First-principles data

HS (P41212) by r²SCAN+rVV10 => volume 15.7 Å³/atom
PtNi2 (I4/mmm) by DFT-PBEsol => net moment 0.58 μB/atom
ordered Sn0.2Ge0.8S0.2Se0.8 (C2/m), under biaxial strain of +1.5% in the (001) plane by DFT-PBEsol => lattice constant a 13.31 Å, lattice constant b 4.011 Å, lattice constant c 9.619 Å, density 5.625 g/cm³, mean distance to the nearest neighbour 2.741 Å, shortest distance from Sn to its first shell of neighbours 2.876 Å
SnO, two-dimensional structure, uniaxially strained in-plane by +4%, normal to a shortest lattice vector, remaining dimensions unchanged by DFT (LDA) => computed band gap 2.49 eV